Calculated properties

According to r²SCAN+rVV10, Cs2RhO3 in Cmcm has an average Bader volume per Cs atom of 38.5 Å³, an average Bader volume per Rh atom of 24.9 Å³ and an average Bader volume per O atom of 19.2 Å³.

According to DFT-r2SCAN, ScNiSn in Pnma has a wavelength of the reflectance dip of 400 nm and a reflectance at the local minimum of the reflection spectrum of 40 %.